Simulation summary

With DFT-r2SCAN, we obtain for AcBrF₂ (space group Cmcm, orthorhombic) a field gradient Vzz (F) of -2.35 ×10²¹ V/m² and a field gradient's asymmetry (F) of 0.16.
Calculations on Na₂Co(SeO₄)₂·2H₂O (space group P-1, triclinic) with r2SCAN+U yield a field gradient Vzz (Na) of -0.88 ×10²¹ V/m², a field gradient's asymmetry (Na) of 0.61, a quadrupole coupling size (Na) of 2.22 MHz, a highest NQR line (Na) of 1.18 MHz, a field gradient Vzz (Co) of 10.0 ×10²¹ V/m² and a field gradient's asymmetry (Co) of 0.78.
Calculations on Sr₂IrPd₃Sn₄ (space group P-4m2, tetragonal) with DFT-r2SCAN yield a field gradient Vzz (Sr) of -0.96 ×10²¹ V/m², a field gradient's asymmetry (Sr) of 0.59, a quadrupole coupling size (Sr) of 7.08 MHz and a highest NQR line (Sr) of 1.15 MHz.
With DFT-r2SCAN, we obtain for In₆GaSn₂ (space group C2/m, monoclinic) a field gradient Vzz (Ga) of 3.98 ×10²¹ V/m², a field gradient's asymmetry (Ga) of 0.02, a quadrupole coupling size (Ga) of 16.5 MHz, a highest NQR line (Ga) of 8.23 MHz, a field gradient Vzz (Sn) of 5.96 ×10²¹ V/m² and a field gradient's asymmetry (Sn) of 0.01.
With r2SCAN+rVV10, we obtain for Sb₂Se (space group C2/m, monoclinic) a field gradient Vzz (Se) of 18.9 ×10²¹ V/m² and a field gradient's asymmetry (Se) of 0.28.
With DFT-r2SCAN, we obtain for MgAgSb (space group I-4c2, tetragonal) a field gradient Vzz (Mg) of -0.43 ×10²¹ V/m², a field gradient's asymmetry (Mg) of 0.48, a quadrupole coupling size (Mg) of 2.05 MHz, a highest NQR line (Mg) of 0.589 MHz, a field gradient Vzz (Sb) of 6.81 ×10²¹ V/m² and a field gradient's asymmetry (Sb) of 0.20.
Calculations on FeCoP2 (space group P21/m) with DFT-r2SCAN yield a field gradient Vzz (Fe) of -2.33 ×10²¹ V/m², a field gradient's asymmetry (Fe) of 0.78, a field gradient Vzz (Co) of -1.40 ×10²¹ V/m², a field gradient's asymmetry (Co) of 0.46, a quadrupole coupling size (Co) of 14.3 MHz and a highest NQR line (Co) of 2.99 MHz.
With DFT-r2SCAN, we obtain for La6Ir2O (space group P21/c) a field gradient Vzz (O) of -1.02 ×10²¹ V/m², a field gradient's asymmetry (O) of 0.32, a quadrupole coupling size (O) of 0.633 MHz and a highest NQR line (O) of 0.186 MHz.
Calculations on HfCo₆Ge₆ (space group P6/mmm, hexagonal) with DFT-r2SCAN yield a field gradient Vzz (Hf) of -13.9 ×10²¹ V/m², a field gradient's asymmetry (Hf) of 0.00, a quadrupole coupling size (Hf) of 1136 MHz, a highest NQR line (Hf) of 243 MHz, a field gradient Vzz (Co) of 1.38 ×10²¹ V/m² and a field gradient's asymmetry (Co) of 0.76.
With r2SCAN+rVV10, we obtain for InGa₂Te₄ (space group P-42m, tetragonal) a field gradient Vzz (In) of 2.33 ×10²¹ V/m², a field gradient's asymmetry (In) of 0.00, a quadrupole coupling size (In) of 43.5 MHz, a highest NQR line (In) of 7.26 MHz, a field gradient Vzz (Ga) of -0.78 ×10²¹ V/m² and a field gradient's asymmetry (Ga) of 0.37.
Calculations on Sc₃ZrFe (space group Pnma, orthorhombic) with DFT-r2SCAN yield a field gradient Vzz (Zr) of -7.25 ×10²¹ V/m², a field gradient's asymmetry (Zr) of 0.77, a quadrupole coupling size (Zr) of 30.8 MHz, a highest NQR line (Zr) of 8.47 MHz, a field gradient Vzz (Fe) of -4.26 ×10²¹ V/m² and a field gradient's asymmetry (Fe) of 0.32.
With DFT-r2SCAN, we obtain for Sr2TaPt7P3 (space group I-4m2) a field gradient Vzz (Sr) of -2.07 ×10²¹ V/m², a field gradient's asymmetry (Sr) of 0.50, a quadrupole coupling size (Sr) of 15.2 MHz, a highest NQR line (Sr) of 2.49 MHz, a field gradient Vzz (Ta) of 0.83 ×10²¹ V/m² and a field gradient's asymmetry (Ta) of 0.00.